{"formula": "hydroxylated α-Al2O3(0001) (15.3 bridging OH/nm²)", "case": "cell's unreacted O-H bonds (19, held in place) around the step O-MoF5* + H2O → O-MoF4(OH)* + HF (earlier: MoF6 binds at O-H and loses F as HF), cell area 1.4 nm²", "xc": "PBEsol Born charges", "remark": "not checked against measurements; rough, from few k-points", "sum of the infrared intensities of their stretching vibrations before the step, for light polarized along the surface normal [km/mol]": 244}